4H-silicon carbide (P6_3mc), missing Si atom paired with vanadium at the Si position, Si(h) and Si(k) sites, total magnetization 2 μ_B (q = -1) and 1 μ_B (q = -2) / r2SCAN meta-GGA (remark: the spin is unsure; such barriers missed their lab check, and real ones can be far lower) / Marcus barrier height for electron trapping at the defect with charge -1: 0.09 eV / Marcus barrier for hole capture in charge state -2: 1.99 eV
monoclinic zirconium oxide (P2_1/c), Tc at the Zr position, overall spin moment 2 μB when the defect charge is +1, 3 μB when it is 0 / DD-r2SCAN (remark: such barriers missed their lab check, and real ones can be far lower) / Marcus barrier height for electron trapping at the defect with charge +1: 0.99 eV
diamond cubic silicon (Fd-3m), Cr–In complex (Cr(i)–In(Si)), overall spin moment 4 μB when the defect charge is +1, 5 μB when it is 0 / HSE06 hybrid DFT (remark: such barriers missed their lab check, and real ones can be far lower) / Marcus barrier height for electron trapping at the defect with charge +1: 1.40 eV / Marcus barrier for hole capture in charge state 0: 0.17 eV